{"compound": "HfO4Si", "space_group": "I41/amd", "system": "selenium at the oxygen position (Se_O)", "method": "HSE06", "minimum Se–O interatomic distance in charge state +6 [Å]": 1.64, "displacement of Se from the lattice site in charge state +6 [Å]": 1.24, "minimum Se–O interatomic distance in charge state +4 [Å]": 1.72, "displacement of Se from the lattice site in charge state +4 [Å]": 1.12, "minimum Se–O interatomic distance in charge state +2 [Å]": 1.84, "displacement of Se from the lattice site in charge state +2 [Å]": 0.86}